Computed values

PBE0-D3(BJ)//ωB97X-D3(BJ) gives the gas-phase dissociative electron attachment e⁻ + CF3COMe → CF3C(O)CH2⁻ + H (parent molecule: 1,1,1-trifluoroacetone) (remark: not checked against measurements) a thermochemical threshold energy at 0 K of 1.45 eV. CCSD(T)//ωB97X-D3(BJ) predicts that the SiOBr + Cl⁻ channel of DEA to gaseous SiOClBr (remark: not checked against measurements) has a thermochemical threshold energy at 0 K of 0.71 eV.